DFT-r2SCAN predicts that an O atom (bonded to 2 In and 1 Zn; to 2 In and 2 Zn without the defect; 2.90 Å from the defect) at an O vacancy (charge +2; the missing O was bonded to 1 In, 1 Ga and 1 Zn; nearest metals Zn at 1.7 Å, In at 2.1 Å, Ga at 2.9 Å, Zn at 3.2 Å and Zn at 3.5 Å) in amorphous InGaZnO4 (cooled at 270 K/ps) (remark: such values missed their lab check; a learned potential made the glass; includes a lasting rearrangement of the glass) has a quadrupole coupling C_Q of ¹⁷O of 5.24 MHz and a field-gradient asymmetry η of 0.64. LAK on r2SCAN geometries gives an O atom (bonded to 3 Ga; 3.64 Å from the defect) at interstitial H (charge +1; as a hydroxyl; nearest metals Ga at 2.4 Å, Ga at 2.5 Å, In at 2.7 Å, Ga at 2.8 Å and Ga at 3.0 Å) in amorphous In-Ga oxide (In:Ga = 1:5) (remark: such values missed their lab check; a learned potential made the glass) a quadrupole coupling C_Q of ¹⁷O of 3.66 MHz.